- Si(111) with every top Si atom bearing a single F, etch step ClF(g) → Cl (on the site's own Si) + F (on the site's own Si), with the surface's Si-Si (the named bond) and Si-F parted (the first reaction of ClF near the Si-Si back bond of (*Si)3SiF), 1.15 nm² cell: transition-state theory on HSE06-D3(BJ)//r²SCAN+rVV10 (remark: r2SCAN+rVV10 missed its lab check on barriers; another bond may react more easily) log10 of the reaction rate per free site (s⁻¹) from the gas at 1 Torr and 25 °C -10.4, log10 of the reaction rate per free site (s⁻¹) from the gas at 1 Torr and 250 °C -4.6, log10 of the reaction rate per free site (s⁻¹) from the gas at 1 Torr and 600 °C -1.3